[r2SCAN+rVV10//rev-vdW-DF2] the reaction Co(CH2CHCH2)(CO)3(g) + 1/2 CH3CH(CH3)OH(g) → Co(s) + 1/2 CH3C(CH3)O(g) + 3/2 CH2CCH2(g) + 3/2 CO2(g) (remark: this method missed its lab check, putting depositions too far uphill): electronic reaction energy = 1.29 eV, reaction free energy with each gas at 1 bar (200 °C) = -0.17 eV, reaction free energy with each gas at 1 bar (300 °C) = -0.44 eV, reaction free energy with each gas at 1 bar (400 °C) = -0.71 eV
[RPBE//rev-vdW-DF2] overall reaction CoH(PF3)4(g) + 2SiCl4(g) + (7/2)H2(g) = CoSi2(s) + 4PF3(g) + 8HCl(g) (remark: this method missed its lab check, putting depositions too far uphill): electronic reaction energy = 5.68 eV, reaction free energy with each gas at 1 bar (200 °C) = 1.19 eV, reaction free energy with each gas at 1 bar (300 °C) = 0.32 eV, reaction free energy with each gas at 1 bar (400 °C) = -0.55 eV